Crystal, Space group, System, Theory, Remark, Result
Cu1 Ni1 Si2 Zr1, I-4m2, -, r2SCAN+rVV10, -, density of states within about 0.2 eV of the Fermi level 0.259 states/eV per atom
MnBiSe2Br, -, "(001) film, about 13 Å thick, with In for the outermost Bi", r2SCAN, -, density of states within about 0.2 eV of the Fermi level 0.206 states/eV per atom; spin polarisation near the Fermi level 94.68 %; largest spin moment on one atom 4.362 μB
Zr8CN2, C2/m, "(001) surface, 14.6 Å film", HSE06, -, density of states within about 0.2 eV of the Fermi level 0.630 states/eV per atom
ordered Hf0.5Ti0.5Te2, Imma, "(1 1 0) facet, t_film = 8.3 Å", WC, -, density of states within about 0.2 eV of the Fermi level 0.177 states/eV per atom
Al1 Ti3, I4/mmm, -, HSE06, -, density of states within about 0.2 eV of the Fermi level 0.588 states/eV per atom; mean Fermi velocity 3.511 10⁵ m/s
Cu3Si, Pm-3m, "(111) surface, 10.4 Å film", LDA, -, density of states within about 0.2 eV of the Fermi level 0.371 states/eV per atom
BaLaPd2P2, P-3m1, "(11-20) surface, 10.5 Å film", r2SCAN, -, density of states within about 0.2 eV of the Fermi level 0.457 states/eV per atom
Al2 Fe1 Mn1, -, "(110)-oriented slab, thickness ≈ 8 Å", HSE06, -, density of states within about 0.2 eV of the Fermi level 0.296 states/eV per atom; spin polarisation near the Fermi level -10.81 %; largest spin moment on one atom 3.810 μB
CaBe2Ge2-type SrPd2Sb2, -, -, optB88-vdW, -, density of states within about 0.2 eV of the Fermi level 0.464 states/eV per atom
Al3 Au1 Y4, P4/mmm, "(1 1 0) facet, t_film = 5.0 Å", r2SCAN, doubtful, density of states within about 0.2 eV of the Fermi level 0.753 states/eV per atom
Ir5Rh4, Immm, "(001) surface, 22.8 Å film", r2SCAN, -, density of states within about 0.2 eV of the Fermi level 1.093 states/eV per atom
IrNi, R-3m, "(10-10) surface, 4.6 Å film", vdW-DF, -, density of states within about 0.2 eV of the Fermi level 1.992 states/eV per atom
Cr4Al, I4/m, "(110) surface, 18.1 Å film", HSE03, -, density of states within about 0.2 eV of the Fermi level 0.442 states/eV per atom
Ag1 Pd4, Immm, "(0 0 1) facet, t_film = 13.8 Å", HISS, -, density of states within about 0.2 eV of the Fermi level 0.790 states/eV per atom
BaPtNiAl5, Imm2, -, r2SCAN+rVV10, -, density of states within about 0.2 eV of the Fermi level 0.298 states/eV per atom
ordered Hf0.25Zr0.25Ti0.5N, P4mm, -, LDA, -, density of states within about 0.2 eV of the Fermi level 0.399 states/eV per atom